compound & space group & method & bulk modulus [GPa] \\
\hline
SnGeCSi5 & P222 & PBEsol & 94 \\
ordered InTe₀.₅S₀.₅ & R3m, rhombohedral & PET-MAD-S 1.6+D3(BJ) (machine-learned potential) & 28 \\
PoHgSe₂ & C2/m, monoclinic & PET-MAD-S 1.6+D3(BJ) (machine-learned potential) & 30 \\
YbPd4Pt & Cmmm & SevenNet-0 (machine-learned potential) & 131 \\